First-principles data

PdAs₂ (Pnnm) was studied in DFT (PBEsol), where its rise of pressure for each kelvin at fixed volume and 300 K by PBEsol equals 3.21 MPa/K.
CuSi2P3 (Imm2) was studied in DFT (PBEsol), where its rise of pressure for each kelvin at fixed volume and 300 K by PBEsol equals 1.34 MPa/K.
Pr₂PbN (P6₃/mmc) was studied in DFT (PBEsol), where its rise of pressure for each kelvin at fixed volume and 300 K by PBEsol equals 2.37 MPa/K.
Sc₃InO (Pm-3m) was studied in DFT (PBEsol), where its rise of pressure for each kelvin at fixed volume and 300 K by PBEsol equals 3.56 MPa/K and its absolute value of the change of pressure for each kelvin at fixed volume and 300 K by PBEsol equals 3.56 MPa/K.
Within DFT (PBEsol), Y₂PaNH₄ (R3m) is found to have a rise of pressure for each kelvin at fixed volume and 300 K by PBEsol of 2.26 MPa/K and an absolute value of the mean linear thermal expansion at 300 K by PBEsol of 6.8 10⁻⁶/K.
LiAg (Pnma) was studied in DFT (PBEsol), where its rise of pressure for each kelvin at fixed volume and 300 K by PBEsol equals 3.48 MPa/K.
Within DFT (PBEsol), Zr3Cu4Ge2 (P-62m) is found to have a rise of pressure for each kelvin at fixed volume and 300 K by PBEsol of 4.58 MPa/K.
YAlGe (Cmcm) was studied in DFT (PBEsol), where its rise of pressure for each kelvin at fixed volume and 300 K by PBEsol equals 3.22 MPa/K.